Calculated properties

At the r2SCAN+rVV10 level, RbTaOBr4 (C2) shows an avg. Bader vol. (Rb) of 26.3 Å^3, an avg. Bader vol. (Ta) of 11.2 Å^3, an avg. Bader vol. (O) of 14.8 Å^3 and an avg. Bader vol. (Br) of 35.5 Å^3.

According to r2SCAN+rVV10, triclinic C11H8AgN5O3 (P-1) has an avg. Bader vol. (Ag) of 20.7 Å^3, an avg. Bader vol. (C) of 10.0 Å^3, an avg. Bader vol. (O) of 15.7 Å^3, an avg. Bader vol. (N) of 10.3 Å^3 and an avg. Bader vol. (H) of 5.9 Å^3.

According to r2SCAN+U, monoclinic Ca2MnNbO6 (P2_1/m) has an avg. Bader vol. (Ca) of 11.4 Å^3, an avg. Bader vol. (Mn) of 8.1 Å^3, an avg. Bader vol. (Nb) of 8.7 Å^3 and an avg. Bader vol. (O) of 13.0 Å^3.

According to r2SCAN, monoclinic Ag3AlS3 (P2_1/c) has an avg. Bader vol. (Ag) of 19.6 Å^3, an avg. Bader vol. (Al) of 5.2 Å^3 and an avg. Bader vol. (S) of 26.3 Å^3.

At the r2SCAN level, triclinic NaMg2V3O10 (P-1) shows an avg. Bader vol. (Na) of 9.2 Å^3, an avg. Bader vol. (Mg) of 4.7 Å^3, an avg. Bader vol. (V) of 7.4 Å^3 and an avg. Bader vol. (O) of 15.9 Å^3.

At the r2SCAN level, Ti6VGa5 (P2/m) shows an avg. Bader vol. (Ti) of 12.1 Å^3, an avg. Bader vol. (V) of 15.6 Å^3 and an avg. Bader vol. (Ga) of 19.8 Å^3.

According to r2SCAN+U+rVV10, Ag2CrCl6 (P-1) has an avg. Bader vol. (Ag) of 18.0 Å^3, an avg. Bader vol. (Cr) of 9.0 Å^3 and an avg. Bader vol. (Cl) of 26.6 Å^3.

According to r2SCAN+rVV10, triclinic BaAg2SiTeS3 (P1) has an avg. Bader vol. (Ag) of 21.4 Å^3, an avg. Bader vol. (Ba) of 26.8 Å^3, an avg. Bader vol. (Si) of 7.5 Å^3, an avg. Bader vol. (Te) of 36.5 Å^3 and an avg. Bader vol. (S) of 28.2 Å^3.

At the r2SCAN level, triclinic ZnGa2Al3 (P-1) shows an avg. Bader vol. (Zn) of 16.2 Å^3, an avg. Bader vol. (Ga) of 18.7 Å^3 and an avg. Bader vol. (Al) of 14.4 Å^3.

According to r2SCAN, tetragonal ZrCuSi2 (I4/mmm) has an avg. Bader vol. (Zr) of 13.8 Å^3, an avg. Bader vol. (Cu) of 12.6 Å^3 and an avg. Bader vol. (Si) of 17.8 Å^3.

According to r2SCAN, Y2NiRh3Ga4 (P-4m2) has an avg. Bader vol. (Y) of 15.5 Å^3, an avg. Bader vol. (Ni) of 15.3 Å^3, an avg. Bader vol. (Rh) of 22.1 Å^3 and an avg. Bader vol. (Ga) of 15.1 Å^3.

According to r2SCAN+U+rVV10, rhombohedral CuMn3O8 (R-3m) has an avg. Bader vol. (Cu) of 7.3 Å^3, an avg. Bader vol. (Mn) of 6.7 Å^3 and an avg. Bader vol. (O) of 12.1 Å^3.

At the r2SCAN level, Y3Mg4 (P63/m) shows an avg. Bader vol. (Y) of 25.8 Å^3 and an avg. Bader vol. (Mg) of 26.6 Å^3.

According to r2SCAN+rVV10, orthorhombic Ag4BrCl2F (Pmn2_1) has an avg. Bader vol. (Ag) of 19.8 Å^3, an avg. Bader vol. (Br) of 29.3 Å^3, an avg. Bader vol. (Cl) of 22.8 Å^3 and an avg. Bader vol. (F) of 13.7 Å^3.

At the r2SCAN level, monoclinic Cm2SCl4 (C2/c) shows an average QTAIM atomic volume of Cm of 18.9 Å^3, an avg. Bader vol. (S) of 25.7 Å^3 and an avg. Bader vol. (Cl) of 27.3 Å^3.

At the r2SCAN level, triclinic Rb2Se3O7 (P-1) shows an avg. Bader vol. (Rb) of 27.0 Å^3, an avg. Bader vol. (Se) of 16.5 Å^3 and an avg. Bader vol. (O) of 17.6 Å^3.